DFT results

In₃BiSe (P2₁/m)
functional: r2SCAN+rVV10
volume per atom: 30.0 Å^3/atom